First-principles data

| formula | symmetry | theory | calculated lowest direct band gap minus fundamental band gap from the optimally tuned hybrid [eV] |
|---|---|---|---|
| LiAg2PS4 | I-42m | an optimally tuned hybrid (PBE-based, with a spin-orbit correction) | 0.16 |
| SrCu2GeS4 | P3_221 | an optimally tuned hybrid (PBE-based, with a spin-orbit correction) | 0.06 |
| La5B4N9 | Pbcm | an optimally tuned hybrid (PBE-based, with a spin-orbit correction) | 0.00 |
| SrAl4O7 | C2/c | an optimally tuned hybrid (PBE-based, with a spin-orbit correction) | 0.00 |
| K2AgP | Cmcm | an optimally tuned hybrid (PBE-based, with a spin-orbit correction) | 0.12 |
| Be2TeSe | I-42d | an optimally tuned hybrid (PBE-based, with a spin-orbit correction) | 0.00 |
| Ag2MgSnSe4 | I-42m | an optimally tuned hybrid (PBE-based, with a spin-orbit correction) | 0.00 |
| wolframite-type MgWO4 | P2/c | an optimally tuned hybrid (PBE-based, with a spin-orbit correction) | 0.06 |